DFT results

Compound & System & Theory & Remark & Result \\
\hline
bare W(110) versus β-Si3N4(0001) with 6.0 OH and 6.0 NH per nm² & initial uptake of tetrakis(dimethylamido)hafnium after the inhibitor acetic acid (100 Pa; a full layer wherever it stays), precursor partial pressure 10 Pa & transition-state theory on r2SCAN+rVV10 (no better than guessing on published processes) & this method missed its lab check on sticking probabilities; first steps on ideal surfaces, not a film's selectivity; the slab has a lower form; this approach missed its lab check on selectivity; uptake on W(110) is rough & base-10 logarithm of the W(110)-to-hydroxylated-Si3N4 uptake rate ratio at 150 °C -33.7; base-10 logarithm of the W(110)-to-hydroxylated-Si3N4 uptake rate ratio at 250 °C -29.3; base-10 logarithm of the W(110)-to-hydroxylated-Si3N4 uptake rate ratio at 350 °C -26.2 \\
amorphous HfO2 with 6.7 OH per nm² & reaction O-H* + HfCp(NMe2)3 → O-Hf(C5H5)(NMe2)2* + HNMe2 (HfCp(NMe2)3 = (cyclopentadienyl)tris(dimethylamido)hafnium) at a full inhibitor layer of trichloro(propyl)silane (bound by Si(nPr)Cl3 + H* → SiC3H7Cl2* + HCl; 2.5 per nm²), 1.19 nm² cell & r2SCAN+rVV10 & not checked against measurements; a spectator ligand has slipped on or left its metal; one patch of a glass that a learned potential made & reaction energy with the products still adsorbed, referenced to the separated reactants 1.26 eV \\
amorphous InGaZnO4 & O atom (bonded to 2 In, 1 Ga and 1 Zn at 1.88 to 2.17 Å), undefected host, quenched structure no. 1 & r2SCAN with semicore states & such values missed their lab check; a learned potential made the glass; the sign means little, as η is near 1 & C_Q(¹⁷O) -1.85 MHz \\
the first transition state in the aqueous cleavage of the Si-N bond of Si(OH)F2-NHSiH3 (a cluster model of silicon nitride) by HF with H3O⁺ & 3 further explicit waters, etchant at 1 mol/L, its parts already together, associative path; at this point: Si-F forms and 2 H transfers & B3LYP-D4/C-PCM & - & internuclear distance of the scissile Si–N bond to the leaving group 1.688 Å; magnitude of the imaginary frequency ν‡ 190 1/cm; forming Si–F bond distance 2.265 Å; ∠(incoming group···central atom–leaving group) 81 degrees \\